Simulation summary

Al3 Ga2 I9 Se1 [P1] by HSE06 -> theoretical Eg (direct) 4.10 eV